First-principles data

| Formula | Space group | Case | Functional | Remark | Result |
|---|---|---|---|---|---|
| monoclinic HfVSi₄C₆ | Cm, No. 8 | - | HSE06 | - | net magnetic moment μ 0.08 μB per atom |
| monoclinic C₂H₆Cu | P2₁/c, No. 14 | - | rVV10 | - | V/N 8.0 Å^3/atom |
| trigonal NbW₃S₃Se₅ | P3m1, No. 156 | - | rev-vdW-DF2 | - | N(E) within ~0.4 eV of EF 0.269 states/eV per atom |
| tetragonal TaAlCo₄Mo₂ | P-4m2, No. 115 | - | PBEsol | doubtful: the average over energy may be far from the value at the Fermi level itself, and can even change the other way | N(E) within ~0.2 eV of EF 0.490 states/eV per atom |
| orthorhombic Mg₆Pd₂AlGa | Pmm2, No. 25 | +1% strain along [010], no Poisson relaxation | PBEsol | doubtful | E_strain 0.520 meV/atom |
| SrCuF4 | Cmcm | - | r2SCAN | - | density ρ 4.654 g/cm^3; average distance from each atom to its closest neighbor 2.058 Å; cell length a 4.149 Å; lattice parameter b 14.38 Å; c-axis length 5.433 Å; mean distance d_avg of the 6 nearest atoms from the Cu site 1.987 Å |
| monoclinic C₂H₆N₄Se₂ | P2₁/c, No. 14 | - | PBEsol+D3(BJ) | - | hole effective mass mh* harmonically averaged over directions 1.364 m_e |
| pyrochlore La₂Sn₂O₇ | - | shear strain of +1.5% between the [001] and [110] directions | PBEsol | - | E_strain 0.843 meV/atom; tangential stress 1.312 GPa |